compound & case & functional & W-H bond length of the newly formed bond in the product [Å] \\
\hline
α-cristobalite SiO2(101) terminated by 4.9 non-geminal single silanol groups per nm² & reaction O-WF5* + AlHMe2 → O-WHF4* + AlMe2F (ligand swap with a co-reactant; following O-H* + WF6 → O-WF5* + HF; the grafted W is bonded to one O of the surface), 1.63 nm² surface cell & r2SCAN+rVV10 & 1.70 \\